First-principles data

Formula & Space group & Case & Theory & E$_{vac}$ − E$_{CBM}$ [eV] \\
\hline
Y$_3$Sc$_2$InN$_6$ & Cmmm & (010) slab, 7.1 Å film & DFT (PBEsol) & 2.25 \\
LaCrF6 & Fm-3m & (001) surface, 12.6 Å film & HSE12s & 3.04 \\
SrSn$_2$Se$_3$ & P-3m1 & (10-10) slab, 3.7 Å film & HSEsol & 3.99 \\
BeCN$_2$ & - & (100) film, about 9 Å thick (on the ordered crystal's own axes), with Si for the outermost C & DFT (LDA) & 4.87 \\
14H-PbI2 & P3m1 & sheet, 2 layers & hybrid DFT (HSE06) & 3.65 \\
MgGaAs & C2 & (100) slab, 14.8 Å film & hybrid DFT (HSE06) & 4.16 \\
Cd5SSe4 & I-4 & (100) surface, 4.8 Å film & HISS & 4.01 \\
K$_2$Sn$_3$Te$_5$ & C2/m & (010) slab, 9.0 Å film & PBEsol+D3(BJ) & 4.13 \\